DFT results

HSE06 ΔSCF run on SiO2 on Si(001) (model 2), Si atom (bonded to 1 O at 1.66 Å and 3 Si at 2.34 to 2.46 Å; 2.9 Å from the defect's centre; 2.0 Å into the Si from the interface) at interstitial H (charge 0; spin moment 1 μB; 0.1 Å into the Si from the interface) in a stack (remark: atoms' shifts narrowly missed their lab check; one small model of the interface; the mean of any spin-split line; the frozen core made Si's shifts 12% too large in test molecules) finished: BE(Si 2p) − mean BE(Si 2p inside defect-free Si) = 1.27 eV
PBEsol ΔSCF on HSE06 geometries run on 4H-SiC/SiO₂ heterostructure formed on the polar faces (model no. 3), Si atom (bonded to 4 C at 1.80 to 1.92 Å; 1.8 Å from the defect's centre; 1.3 Å into the 4H-SiC from the interface at the C face (000-1) of 4H-SiC) at a C dangling bond (backed by three Si) (charge -1; 0.7 Å into the 4H-SiC from the interface at the C face (000-1) of 4H-SiC) in a stack (remark: atoms' shifts narrowly missed their lab check; one small model of the interface; the frozen core made Si's shifts 12% too large in test molecules) finished: EB(Si 2p) − ⟨EB⟩(Si 2p inside defect-free 4H-SiC) = -0.73 eV, Si 2p core-level shift in the initial-state approximation, relative to the average for atoms inside the 4H-SiC in the absence of the defect = -0.82 eV, screening contribution to the Si 2p binding-energy shift, referenced to the average peak position inside the 4H-SiC without the defect = 0.09 eV
r2SCAN ΔSCF run on diamond cubic Si in Fd-3m, Sn on Si's site next to interstitial Li, charge +1, atom: Si with 3 Si at 2.33 to 2.37 Å, 1 Li at 2.47 Å and 1 Sn at 2.58 Å, 2.5 Å from the defect (remark: such values missed their lab check; one k-point can split like atoms by about 0.3 eV; the frozen core may make Si's shifts 10 to 20% too large) finished: Si 2p XPS chemical shift relative to the defect-free host = 0.34 eV, initial-state term of ΔEB(Si 2p) (defective minus perfect crystal) = 0.41 eV, screening contribution to the Si 2p binding-energy shift with respect to the pristine crystal = -0.07 eV